Simulation summary

Within PBE0-D3(BJ) on r²SCAN+rVV10 geometries, one CO2 molecule in amorphous SiO2 (at one cell's bottleneck, in a ring of 7 Si and 7 O atoms, centred 2.06 Å from the nearest atom of the undisturbed glass, closest contact C to O 2.55 Å) (remark: not checked against measurements; a learned potential made the glass) is found to have a barrier to permeation (highest point of the easiest path through the glass, relative to the free gas) of 0.74 eV and a barrier to diffusion (highest point of the easiest path through the glass, relative to the lowest site) of 1.13 eV.